Computed values

| compound | symmetry | method | valley splitting energy at the top of the valence band with the r2SCAN meta-GGA [meV] |
|---|---|---|---|
| Ga<sub>7</sub>Ge<sub>2</sub>Sb<sub>9</sub>H<sub>2</sub> | No. 38 | r2SCAN with spin-orbit coupling | 0.000 |
| (H3O)PbI3 | R3 | r2SCAN with spin-orbit coupling | 0.000 |
| TlYSe2 | R3m | r2SCAN with spin-orbit coupling | 0.000 |
| PbSnI4 | Pmm2 | r2SCAN with spin-orbit coupling | 0.000 |
| Au<sub>3</sub>Rb<sub>4</sub>Cl | No. 229 | r2SCAN with spin-orbit coupling | 0.000 |
| BeLiSb | No. 62 | r2SCAN with spin-orbit coupling | 0.000 |
| Ga<sub>2</sub>Zn<sub>7</sub>H<sub>2</sub>Te<sub>9</sub> | No. 38 | r2SCAN with spin-orbit coupling | 0.000 |
| Tl<sub>3</sub>CsTe<sub>2</sub> | No. 156 | r2SCAN with spin-orbit coupling | 0.000 |